PBEsol predicts that AgTaF6 (R-3m, #166) has an electron band mass of 0.67 m_0.
HSE06+D3(BJ) gives AlPSeS2 (C2/m) an electron band mass of 0.36 m_0.
LDA gives HgZn2S3 (P63mc, #186) an electron band mass of 0.10 m_0.
r2SCAN-L predicts that MgCd2HgS4 (P3m1) has an electron band mass of 0.15 m_0.
PBEsol predicts that SrNa2SiTe4 (I-42m, #121) has an electron band mass of 0.36 m_0.
PBEsol predicts that MgCdZn2Te3S (Cm, #8) has an electron band mass of 0.13 m_0.
PBEsol gives Rb2K2Na4Se3S (I4mm, #107) an electron band mass of 0.25 m_0.
LDA gives KCd2InTe4 (I-42m, #121) an electron band mass of 0.08 m_0.